Calculated properties

[HSE06 hybrid DFT] RbScTe2 (R-3m): calculated band gap = 1.65 eV
[vdW-DF-C09] ordered Rb0.5K0.5LiSe (P4mm): calculated band gap = 2.56 eV
[GW (G0W0 from PBEsol)] ordered SnPbSTe0.5Se0.5 (Pm), +1.2% uniaxial deformation along [100]: calculated band gap = 0.93 eV
[HISS+SOC] Hf3RuGa2 (P4/mmm): calculated band gap = 0.00 eV